DFT results

We ran PBE0-D3(BJ)/SMD//B3LYP-D4 on the reaction of HF with Si(OSiH3)F2–OSiH3 (model compound for SiO2) that cleaves the Si–O linkage in aqueous solution (4 extra explicit H2O, [etchant] = 1 M, associative pathway) (remark: this method missed its lab check) and found that its Gibbs free energy of the reactant complex relative to the separated reactants at 25 °C is 31.5 kJ/mol, its Gibbs free energy of the first transition state (Si-F bond formation) relative to the separated reactants at 25 °C is 42.0 kJ/mol, its ΔG(INT1, adduct) at 25 °C relative to separated reactants is 20.6 kJ/mol, its ΔG_TS2 relative to the free reactants (Si-O bond forming, T = 25 °C) is 53.1 kJ/mol, its G_rel of intermediate 2 (adduct, 25 °C, reference: reactants at infinite separation) is 48.8 kJ/mol and its relative free energy ΔG of the adduct INT3 at 25 °C with the separated reactants as reference is 41.4 kJ/mol.